DFT results

compound, space group, method, bulk modulus B [GPa]
SiGe4C, P3m1, LDA, 96
CaIn2P2, R-3m, r2SCAN, 60
AgAuMg2, I-4m2, PBEsol, 86
AsIr4Sb3Te4, Cm, HSE06, 138
MgYIr4, F-43m, PET-OMat-S (machine-learned potential), 196
Ga2PtZr, Cmcm, PBEsol, 158
As2Cu2K3Na, Pm, PBEsol, 24
Ag3NPd, Pm-3m, PBEsol, 137